r2SCAN predicts that MnV2Se2S2 (#12) (300 K) has a wavenumber below which vibrational modes carry 50% of the heat current of 65 cm⁻¹ and a wavenumber below which vibrational modes carry 90% of the heat current of 159 cm⁻¹.
PBEsol with spin–orbit coupling gives CaIrSn2 intermetallic (#63) a SC transition temperature (mu star = 0.10) of 0.10 K and a SC transition temperature (mu star = 0.16) of 0.00 K.
r²SCAN+U+rVV10 predicts that the molybdenum oxide Mo2O5 (#59) (300 K) has a lattice thermal conductivity of 11 W/(m K), an isotopically pure lattice thermal conductivity of 11 W/(m K), a κL at 100 nm grain size of 6.9 W/(m K), a lattice contribution to the thermal diffusivity of 4.8 mm²/s, a CV of 2.24 MJ/(m³ K) and an anharmonic phonon line width in % of frequency (heat-capacity-weighted average) of 1.3.
HSE06 with spin–orbit coupling predicts that the sodium silver antimonide Na2AgSb (#63) has an a-axis electrical conductivity per relaxation time σ/τ of the undoped material at 600 K of 0.00024 ×10¹⁸ per Ω m s, an a-axis electrical conductivity per relaxation time σ/τ of the undoped material at 900 K of 0.011 ×10¹⁸ per Ω m s, an undoped electrical conductivity over relaxation time along the b axis at 600 K of 0.00022 ×10¹⁸ per Ω m s, an undoped electrical conductivity over relaxation time along the b axis at 900 K of 0.014 ×10¹⁸ per Ω m s, an intrinsic c-axis conductivity normalised by the relaxation time τ at 600 K of 0.00044 ×10¹⁸ per Ω m s and an intrinsic c-axis conductivity normalised by the relaxation time τ at 900 K of 0.026 ×10¹⁸ per Ω m s.